First-principles data

formula & symmetry & functional & result \\
\hline
stannite Cu2HgGeS4 & I-42m & DFT-HSE06 & valence band complexity factor N_v*K* from HSE06 1.2; hole mass m_h along the lowest-mass direction with the HSE06 hybrid functional 0.67 mₑ; largest eigenvalue of the HSE06 hole effective mass tensor 0.79 mₑ; smallest HSE06-calculated vertical energy distance from the hole band to the next band near the VB edge 0.02 eV; assured valence-band Fermi surface complexity factor N_v*K* from HSE06 1.2; assured hole density-of-states effective mass (HSE06) 0.82 mₑ \\
Mg2O12Zr5 & P-1 & DFT-r2SCAN & shear modulus G 82 GPa; Young's modulus 216 GPa \\